Simulation summary

[DFT (r2SCAN)] RhAl₂ (space group Fm-3m), (331) face: vacuum work function = 4.39 eV
[r2SCANh] CaUZr₂₂O₂₄N₁₆ (space group P1): net spin moment = 0.00 μB per atom
[DFT (r2SCAN)] La₂BeB₇ (space group Pmc2₁), (121) face: γ_surf = 1.78 J/m²
[hybrid DFT (HSE06)] Co2ScO2(BO3) (space group Pbam): calculated electronic band gap = 3.95 eV
[hybrid DFT (HSE06)] CuGaBPO₆ (space group Cc): calculated direct band gap = 3.71 eV, calculated band gap in the presence of spin-orbit coupling = 3.71 eV, theoretical density = 3.00 g/cm3, E_compound − E_competing phases = 69 meV atom⁻¹
[hybrid DFT (HSE06)] BaDyAgSe₃ (space group Cmcm) (remark: 4f levels left out): calculated direct band gap = 2.35 eV, calculated band gap in the presence of spin-orbit coupling = 1.97 eV
[DFT (r2SCAN)] Y3Ga2 (space group P4/mbm): modulus of rigidity (G) = 40 GPa, E = 100 GPa
[DFT (r2SCAN)] Zn₆Al₁₀B (space group R3m): V/N = 15.1 Å^3/atom
[r2SCAN+U] FeAlO₃ (space group R-3): theoretical density = 4.63 g/cm3, E_compound − E_competing phases = 38 meV atom⁻¹
[DFT (r2SCAN)] ordered Cs₀.₅Rb₀.₅F (space group Pnma), (011) face: γ_surf = 0.24 J/m²
[hybrid DFT (HSE06)] LaYI3Br3 (space group R3): calculated electronic band gap = 4.45 eV
[DFT (r2SCAN)] Li₂₈Zr₁₇N₃₂ (space group Cm): ΔEf = -1.35 eV per atom
[DFT (r2SCAN)] Y6AgBi2 (space group P-62m): V/N = 29.3 Å^3/atom
[DFT (r2SCAN)] Mg₄Co₇Ge (space group Amm2): net spin moment = 0.92 μB per atom
[DFT (r2SCAN)] Mn5Co2Rh2Au4Si (space group Cmmm): ΔEf = -0.33 eV per atom
[DFT (r2SCAN)] FeCo₇Al₁₇Ge₃ (space group Amm2) (remark: the magnetic order is undecided): maximum local moment m_max = 0.67 μ_B, magnetisation μ0M = 0.04 T, magnitude of the spin polarisation P at the Fermi energy = 39 %, energy gain of the FM state over the most stable alternative spin configuration = 6 meV per magnetic atom
[r2SCANh] Ba₂₁W₆MoO₄₂ (space group R-3): V/N = 16.9 Å^3/atom
[DFT (r2SCAN)] Ra₂Nb₄O₇ (space group I4/mmm): net spin moment = 0.00 μB per atom
[DFT-PBEsol] BaZr₂Ru₃ (space group P4/mmm): net spin moment = 0.00 μB per atom
[DFT (r2SCAN)] potassium molybdate (space group C2/m), (20-1) face: ionization potential (IP) = 5.13 eV
[DFT (r2SCAN)] Ba₂PbO₂(SO₄) (space group Cmc2₁): net spin moment = 0.00 μB per atom
[DFT (r2SCAN)] CeSmN2 (space group R-3m): modulus of rigidity (G) = 94 GPa, E = 231 GPa
[DFT (r2SCAN)] YSn4 (space group I4/m), (101) surface: γ_surf = 0.55 J/m²
[r2SCAN+rVV10] CeThO₄ (space group P6₃mc), (11-20) face: ionization potential (IP) = 5.74 eV
[DFT (r2SCAN)] BiSbO₂S (space group P2₁): net spin moment = 0.00 μB per atom
[DFT (r2SCAN)] Cu₄Zn₂InO₈ (space group I4/mmm): maximum local moment m_max = 0.40 μ_B, magnetisation μ0M = 0.00 T, magnitude of the spin polarisation P at the Fermi energy = 0.00 %, energy gain of the FM state over the most stable alternative spin configuration = -29 meV per magnetic atom
[DFT (r2SCAN)] Li₂CaLuMgAlN₄ (space group P2₁/c): theoretical density = 4.96 g/cm3, E_compound − E_competing phases = 37 meV atom⁻¹, cohesive energy = 4.63 eV per atom
[r2SCAN+D4] Bi₃SBr₇ (space group P3m1): compression modulus = 15 GPa
[r2SCAN+D4] Li₁₄Pt₅B₁₀C₁₀ (space group R-3m): V/N = 9.1 Å^3/atom
[the study of a defect (r2SCAN, against HSE06's band edges, with one trapped carrier's self-interaction removed)] SrLa₂TaS₆Cl (space group P2₁), Ca(La): energy of formation of the defect with the Fermi energy at the gap centre, in the growth limit that favours it = 0.70 eV
[DFT (r2SCAN)] magnesium sulfide (space group P6₃/mmc): modulus of rigidity (G) = 52 GPa, E = 127 GPa
[r2SCAN0] Ca₇SnTe₈F₄₈ (space group R3m): theoretical density = 3.15 g/cm3, E_compound − E_competing phases = 129 meV atom⁻¹